Q: What does binary-encounter-Bethe (BEB) theory on G0W0 levels//ωB97X-D3(BJ) give for gaseous Rh(O2CH)2 (name: bis(formato)rhodium) (remark: not checked against measurements)?
A: The total EI cross section (10 eV) is 0.0122 Å², the total EI cross section (12 eV) is 0.456 Å², the total EI cross section (15 eV) is 1.98 Å², the total EI cross section (20 eV) is 4.95 Å², the total EI cross section (30 eV) is 9.72 Å² and the total EI cross section (50 eV) is 14.2 Å².

Q: What does binary-encounter-Bethe (BEB) theory on G0W0 levels//ωB97X-D3(BJ) give for gaseous OsO3F (name: fluorotrioxoosmium) (remark: not checked against measurements)?
A: The total EI cross section (10 eV) is 0.000787 Å², the total EI cross section (12 eV) is 0.0756 Å², the total EI cross section (15 eV) is 0.497 Å², the total EI cross section (20 eV) is 2.20 Å², the total EI cross section (30 eV) is 5.26 Å² and the total EI cross section (50 eV) is 8.40 Å².

Task: estimate the binary-encounter-Bethe (BEB) theory on Hartree-Fock orbitals with an ωB97M-V threshold result for gaseous OsBr3 (name: osmium tribromide) (remark: not checked against measurements).
Answer: total EI cross section (10 eV) 0.0650 Å²

Task: estimate the binary-encounter-Bethe (BEB) theory on G0W0 levels//ωB97X-D3(BJ) result for gaseous InOI (name: iodooxoindium) (remark: not checked against measurements).
Answer: total EI cross section (10 eV) 0.0950 Å², total EI cross section (12 eV) 0.900 Å², total EI cross section (15 eV) 2.72 Å², total EI cross section (20 eV) 5.24 Å², total EI cross section (30 eV) 8.27 Å² and total EI cross section (50 eV) 10.7 Å²

Q: What does binary-encounter-Bethe (BEB) theory on Hartree-Fock orbitals with an ωB97M-V threshold give for gaseous La(NH2)(OiPr)2 (name: amidodiisopropoxolanthanum) (remark: not checked against measurements)?
A: The total EI cross section (10 eV) is 0.310 Å², the total EI cross section (12 eV) is 1.10 Å², the total EI cross section (15 eV) is 3.40 Å², the total EI cross section (20 eV) is 9.03 Å², the total EI cross section (30 eV) is 17.4 Å² and the total EI cross section (50 eV) is 24.9 Å².

Task: estimate the binary-encounter-Bethe (BEB) theory on G0W0 levels//ωB97X-D3(BJ) result for gaseous SbH3 (name: antimony trihydride) (remark: not checked against measurements).
Answer: total EI cross section (10 eV) 0.0315 Å², total EI cross section (12 eV) 0.493 Å², total EI cross section (15 eV) 1.72 Å², total EI cross section (20 eV) 3.43 Å², total EI cross section (30 eV) 5.40 Å² and total EI cross section (50 eV) 6.34 Å²

Q: What does binary-encounter-Bethe (BEB) theory on Hartree-Fock orbitals with an ωB97M-V threshold give for gaseous Co(SiCl3)(CO)4 (name: tetracarbonyl(trichlorosilyl)cobalt) (remark: not checked against measurements; its ionization threshold is unsure)?
A: The total EI cross section (10 eV) is 0.140 Å² and the total EI cross section (12 eV) is 0.578 Å².

Q: What does binary-encounter-Bethe (BEB) theory on G0W0 levels//ωB97X-D3(BJ) give for gaseous Mn(OH)(acac) (name: (acetylacetonato)(hydroxo)manganese) (remark: not checked against measurements)?
A: The total EI cross section (10 eV) is 0.182 Å², the total EI cross section (12 eV) is 0.899 Å², the total EI cross section (15 eV) is 2.63 Å², the total EI cross section (20 eV) is 6.88 Å², the total EI cross section (30 eV) is 13.3 Å² and the total EI cross section (50 eV) is 19.3 Å².

Q: What does binary-encounter-Bethe (BEB) theory on G0W0 levels//ωB97X-D3(BJ) give for gaseous SbCl3(SMe2) (name: trichloro(dimethyl sulfide)antimony) (remark: not checked against measurements)?
A: The total EI cross section (10 eV) is 0.163 Å², the total EI cross section (12 eV) is 1.11 Å², the total EI cross section (15 eV) is 4.55 Å², the total EI cross section (20 eV) is 10.8 Å², the total EI cross section (30 eV) is 19.0 Å² and the total EI cross section (50 eV) is 24.8 Å².

Q: What does binary-encounter-Bethe (BEB) theory on G0W0 levels//ωB97X-D3(BJ) give for gaseous FeF (name: iron monofluoride) (remark: not checked against measurements; a ground state's spin is unsure)?
A: The total EI cross section (10 eV) is 0.237 Å², the total EI cross section (12 eV) is 0.516 Å², the total EI cross section (15 eV) is 1.02 Å², the total EI cross section (20 eV) is 2.05 Å², the total EI cross section (30 eV) is 3.40 Å² and the total EI cross section (50 eV) is 4.58 Å².

Q: What does binary-encounter-Bethe (BEB) theory on G0W0 levels//ωB97X-D3(BJ) give for gaseous Y(SiH3)3 (name: tris(silyl)yttrium) (remark: not checked against measurements)?
A: The total EI cross section (10 eV) is 0.775 Å², the total EI cross section (12 eV) is 2.28 Å², the total EI cross section (15 eV) is 6.33 Å², the total EI cross section (20 eV) is 11.8 Å², the total EI cross section (30 eV) is 17.8 Å² and the total EI cross section (50 eV) is 20.8 Å².

Q: What does binary-encounter-Bethe (BEB) theory on G0W0 levels//ωB97X-D3(BJ) give for gaseous Hdmap (name: 1-dimethylamino-2-propanol) (remark: not checked against measurements)?
A: The total EI cross section (10 eV) is 0.128 Å², the total EI cross section (12 eV) is 0.572 Å², the total EI cross section (15 eV) is 2.02 Å², the total EI cross section (20 eV) is 5.95 Å², the total EI cross section (30 eV) is 12.1 Å² and the total EI cross section (50 eV) is 17.4 Å².

Task: estimate the binary-encounter-Bethe (BEB) theory on G0W0 levels//ωB97X-D3(BJ) result for gaseous MnBr(CO)3 (name: bromotricarbonylmanganese) (remark: not checked against measurements).
Answer: total EI cross section (10 eV) 0.134 Å², total EI cross section (12 eV) 0.819 Å², total EI cross section (15 eV) 2.10 Å², total EI cross section (20 eV) 4.79 Å², total EI cross section (30 eV) 9.64 Å² and total EI cross section (50 eV) 14.2 Å²

Q: What does binary-encounter-Bethe (BEB) theory on G0W0 levels//ωB97X-D3(BJ) give for gaseous ZrCl3(NHtBu) (name: (tert-butylamido)trichlorozirconium) (remark: not checked against measurements)?
A: The total EI cross section (10 eV) is 0.0303 Å², the total EI cross section (12 eV) is 0.396 Å², the total EI cross section (15 eV) is 3.70 Å², the total EI cross section (20 eV) is 10.4 Å², the total EI cross section (30 eV) is 19.6 Å² and the total EI cross section (50 eV) is 26.8 Å².

Q: What does binary-encounter-Bethe (BEB) theory on Hartree-Fock orbitals with an ωB97M-V threshold give for gaseous MoCl2(NMe2) (name: dichloro(dimethylamido)molybdenum) (remark: not checked against measurements)?
A: The total EI cross section (10 eV) is 0.158 Å².

Q: What does binary-encounter-Bethe (BEB) theory on G0W0 levels//ωB97X-D3(BJ) give for gaseous CuH2 (name: copper dihydride) (remark: not checked against measurements)?
A: The total EI cross section (10 eV) is 0.0104 Å², the total EI cross section (12 eV) is 0.171 Å², the total EI cross section (15 eV) is 0.690 Å², the total EI cross section (20 eV) is 1.53 Å², the total EI cross section (30 eV) is 2.65 Å² and the total EI cross section (50 eV) is 3.72 Å².

Q: What does binary-encounter-Bethe (BEB) theory on Hartree-Fock orbitals with an ωB97M-V threshold give for gaseous Mg(EtCp)F (name: (ethylcyclopentadienyl)fluoromagnesium) (remark: not checked against measurements)?
A: The total EI cross section (10 eV) is 0.393 Å², the total EI cross section (12 eV) is 1.15 Å², the total EI cross section (15 eV) is 2.40 Å², the total EI cross section (20 eV) is 6.06 Å², the total EI cross section (30 eV) is 11.8 Å² and the total EI cross section (50 eV) is 16.9 Å².